First-principles data

gaseous Ge(CF3) (name: (trifluoromethyl)germanium) was studied in ωB97M-V//ωB97X-D3(BJ), where its Ge 4p character of the excess-electron orbital in the relaxed anion equals 95 % and its RMS radius of the excess-electron orbital in the relaxed anion equals 1.9 angstrom.